Computed values

Co3 Mn1 Na3 O8 [R3̄m] by r²SCAN → theoretical band gap on the k-point mesh, which may exceed the true gap (0 if below 0.1 eV) 1.56 eV
Co4BiB3O10 [Cm] by PBE+U → theoretical band gap on the k-point mesh, which may exceed the true gap (0 if below 0.1 eV) 2.37 eV
Er2 Ni3 Si5 [Ibam] by PBE (remark: 4f levels left out) → theoretical band gap on the k-point mesh, which may exceed the true gap (0 if below 0.1 eV) 0.00 eV
Er2HoMn11C4 [Cmmm] by PBE (remark: 4f levels left out) → theoretical band gap on the k-point mesh, which may exceed the true gap (0 if below 0.1 eV) 0.00 eV
In4 Mn3 Pb1 Sr2 [P4̄m2] by PBE → theoretical band gap on the k-point mesh, which may exceed the true gap (0 if below 0.1 eV) 0.00 eV
B4 Eu1 Rh4 [P4₂/nmc] by PBE+U → theoretical band gap on the k-point mesh, which may exceed the true gap (0 if below 0.1 eV) 0.00 eV
Al12 Gd1 Pb16 [I4̄3m] by PBE+U → theoretical band gap on the k-point mesh, which may exceed the true gap (0 if below 0.1 eV) 0.00 eV
Bi2 Co1 Ti4 [I4/mcm] by PBE → theoretical band gap on the k-point mesh, which may exceed the true gap (0 if below 0.1 eV) 0.00 eV
In1 Mn5 O7 [P6₃/mmc] by r²SCAN → theoretical band gap on the k-point mesh, which may exceed the true gap (0 if below 0.1 eV) 0.00 eV
Bi1 O8 Tl2 V3 [C2/m] by r²SCAN → theoretical band gap on the k-point mesh, which may exceed the true gap (0 if below 0.1 eV) 0.13 eV
Lu3 Mn2 O7 [I4/mmm] by PBE+U → theoretical band gap on the k-point mesh, which may exceed the true gap (0 if below 0.1 eV) 0.00 eV
F6 Fe1 Mg1 Tl2 [Cmmm] by r²SCAN → theoretical band gap on the k-point mesh, which may exceed the true gap (0 if below 0.1 eV) 0.00 eV
BaInCrO4 [P-6] by PBE+U → theoretical band gap on the k-point mesh, which may exceed the true gap (0 if below 0.1 eV) 2.17 eV
C6 Mn20 Ni3 [R3m] by PBE → theoretical band gap on the k-point mesh, which may exceed the true gap (0 if below 0.1 eV) 0.00 eV
Al1 Eu1 Zn1 [Pnma] by PBE+U → theoretical band gap on the k-point mesh, which may exceed the true gap (0 if below 0.1 eV) 0.00 eV
Co8 Sm3 Sn4 [P6₃mc] by PBE (remark: 4f levels left out) → theoretical band gap on the k-point mesh, which may exceed the true gap (0 if below 0.1 eV) 0.00 eV
Eu2 Ge6 Mg7 Pr2 [C2/m] by PBE+U (remark: 4f levels left out) → theoretical band gap on the k-point mesh, which may exceed the true gap (0 if below 0.1 eV) 0.00 eV
Br1 Cl1 Eu1 [Pnma] by PBE+U → theoretical band gap on the k-point mesh, which may exceed the true gap (0 if below 0.1 eV) 3.08 eV
KNiN3O9 [P-6c2] by PBE+U → theoretical band gap on the k-point mesh, which may exceed the true gap (0 if below 0.1 eV) 2.48 eV
Cu1 F6 K2 Mn1 [P4mm] by PBE+U → theoretical band gap on the k-point mesh, which may exceed the true gap (0 if below 0.1 eV) 0.00 eV
MnPdF4 [I4/mcm] by PBE+U → theoretical band gap on the k-point mesh, which may exceed the true gap (0 if below 0.1 eV) 0.83 eV
Fe4 O8 Si1 [P1̄] by r²SCAN → theoretical band gap on the k-point mesh, which may exceed the true gap (0 if below 0.1 eV) 1.41 eV
Cr5 Li4 O12 [P3̄] by PBE+U → theoretical band gap on the k-point mesh, which may exceed the true gap (0 if below 0.1 eV) 0.00 eV
Cr1 Mo1 Ni9 V1 [R3m] by PBE → theoretical band gap on the k-point mesh, which may exceed the true gap (0 if below 0.1 eV) 0.00 eV
Cs2 Ni1 P2 [Cmcm] by PBE → theoretical band gap on the k-point mesh, which may exceed the true gap (0 if below 0.1 eV) 0.68 eV
Cr2 Li3 O6 Sb1 [C2/m] by PBE+U → theoretical band gap on the k-point mesh, which may exceed the true gap (0 if below 0.1 eV) 1.32 eV
Cs2 Mn2 O5 Rb2 [C2/c] by r²SCAN → theoretical band gap on the k-point mesh, which may exceed the true gap (0 if below 0.1 eV) 0.19 eV
Bi1 Mn3 O8 Tl2 [R3̄m] by PBE+U → theoretical band gap on the k-point mesh, which may exceed the true gap (0 if below 0.1 eV) 0.00 eV
Ni1 O7 Rb1 V2 [P2/c] by r²SCAN → theoretical band gap on the k-point mesh, which may exceed the true gap (0 if below 0.1 eV) 0.38 eV
Mg3FeSi2O8 [Pmc21] by PBE+U → theoretical band gap on the k-point mesh, which may exceed the true gap (0 if below 0.1 eV) 3.36 eV
Gd1 Ge12 Ir4 [Im3̄] by PBE+U → theoretical band gap on the k-point mesh, which may exceed the true gap (0 if below 0.1 eV) 0.00 eV
BaNiAuGa2 [P4/nmm] by PBE → theoretical band gap on the k-point mesh, which may exceed the true gap (0 if below 0.1 eV) 0.00 eV